DFT results

r²SCAN+rVV10//rev-vdW-DF2 run on SiHCl3(ads) → SiCl3(ads) + H(ads) on Si-terminated RhSi(011), MnP structure with axes b < a < c, at an F precoverage of 10.1 nm⁻², periodic surface cell of 1.58 square nanometres (remark: the same calculation in rev-vdW-DF2 missed its lab check on clean surfaces' barriers; the surface itself rearranges; the layer rearranges into a lower form than its reference; the layer has a lower arrangement that the search missed; counts from the reactant's rearranged layer; the top may be too high, as its layer is in a higher form than the reactant's; may include a further rebuilding of the surface) finished: activation barrier from the adsorbed reactant = 0.63 eV
HISS run on monoclinic zirconia [P21/c, monoclinic], N_i defect, μ_tot(q = +5) = 0 μB, μ_tot(q = +4) = 1 μB, q = +5 in a metastable atomic configuration (remark: a lower electronic state was found; one charge is never the lowest (negative U); an unsure charge correction; such values missed their lab check) finished: emission width at 0 K (electron capture at charge +5) = 0.59 eV
r²SCAN+rVV10 run on O vacancy with 2 N in place of 2 O beside it near the interface of amorphous HfO2 on monolayer WSe2, 2.0 Å into the a-HfO2 from interface 1 (remark: one site in one model; shallow levels aren't counted; a nearby site is lower; a lower state of another sort isn't counted; the defect moves or rebonds away from this site; includes a wider rearrangement of the stack) finished: stable charge across the gap of monolayer WSe2 = 0.00 e
DFT (r2SCAN) run on dinickel silicide [Pnma, orthorhombic], free-standing [100] NW (diameter 0.64 nm), 15 atoms per unit cell, composition Ni10Si5 finished: share of the bulk's bonds lost in the ideal cut (bonds of up to 2.78 Å) = 36 %, share of undercoordinated atoms in the ideal cut = 87 %